Calculated properties

r2SCAN+rVV10 predicts that 1T-ZrTe2 in P-3m1 has a magnetization M of 0.0 μB per atom.
r²SCAN predicts that tetragonal Ba4CaGe in P4/mmm has a magnetization M of 0.0 μB per atom.
r²SCAN predicts that triclinic CaPb(CO3)2 in P-1 has a magnetization M of 0.0 μB per atom.
HSE predicts that BeNi3O4 in R3m has a magnetization M of 0.0 μB per atom.
r²SCAN gives rhombohedral BaHfTe2 in R-3 a magnetization M of 0.1 μB per atom.
r2SCAN+U predicts that tetragonal Mg4NiO5 in I4/m has a magnetization M of 0.0 μB per atom.
r²SCAN predicts that tetragonal ZrFeSn2 in P-4m2 (remark: the magnetic order is undecided) has a magnetization M of 0.7 μB per atom.
r²SCAN predicts that rhombohedral MgMoN2 in R3m has a magnetization M of 0.0 μB per atom.
r²SCAN predicts that trigonal Y2GeAs2 in P3m1 has a magnetization M of 0.0 μB per atom.
r2SCAN+U gives BaSrTiF6 in P21 a magnetization M of 0.0 μB per atom.
r2SCAN+rVV10 predicts that IrTa2O7 in Pnna has a magnetization M of 0.0 μB per atom.
r2SCAN+rVV10 gives orthorhombic AgMnVSe4 in Imma a magnetization M of 0.7 μB per atom.
r2SCAN+U predicts that monoclinic V2MoO5 in P2/c (remark: the magnetic order is undecided) has a magnetization M of 0.0 μB per atom.
r2SCAN+rVV10 predicts that monoclinic In2GeSe4 in C2/m has a magnetization M of 0.0 μB per atom.
r²SCAN gives trigonal Ti4Mn4Al in P3m1 a magnetization M of 0.0 μB per atom.
r²SCAN predicts that hexagonal Sr2YF7 in P63/mmc has a magnetization M of 0.0 μB per atom.